Simulation summary

## Y$_6$SbS$_4$ (Cmcm, orthorhombic)
DFT (r2SCAN) results
average volume per atom: 23.3 Å³ per atom